O2 Rb1 Y1 [R-3m], strained +3.38% in shear between [11-20] and [1-100]
functional: PBEsol
energy relative to the unstrained cell: 4.130 meV/atom
shear stress: 2.336 GPa